r²SCAN+rVV10//rev-vdW-DF2 run on NH₃* → NH₂* + H* on Ru(0001) at a MeCp precoverage of 1.9 nm⁻², periodic surface cell of 1.59 square nanometres (remark: the same calculation in rev-vdW-DF2 missed its lab check on clean surfaces' barriers) finished: activation barrier from the adsorbed reactant = 1.08 eV, reverse activation barrier from the separately adsorbed products = 1.54 eV
optB88-vdW//rev-vdW-DF2 run on reaction Ir(C2H4)2(Cp)* → Ir(C2H4)(Cp)* + C2H4* on Ir(111) precovered with 3.7 NH per nm², periodic surface cell of 1.61 square nanometres (remark: the same calculation in rev-vdW-DF2 missed its lab check on clean surfaces' barriers; the layer has a lower arrangement that the search missed; the search may have missed a lower arrangement of the layer; a lower path, on which other bonds change too, may exist; DFT didn't follow the whole path) finished: activation barrier from the adsorbed reactant = 1.84 eV, energy of the transition state relative to the gas-phase reactant = 0.74 eV
r²SCAN+rVV10//rev-vdW-DF2 run on the reaction Rh(hfac)(CO)2* → Rh(CO)2* + hfac* on Rh(111) precovered with 0.6 hfac per nm², 1.57 nm² cell, hfac: hexafluoroacetylacetonate (remark: the same calculation in rev-vdW-DF2 missed its lab check on clean surfaces' barriers; the saddle is mainly another motion than the bond's breaking; the slab's lower magnetic state isn't used) finished: activation barrier from the adsorbed reactant = 0.78 eV, energy of the transition state relative to the gas-phase reactant = -3.36 eV, energy of the transition state less that on the clean surface, both relative to the gas = 0.01 eV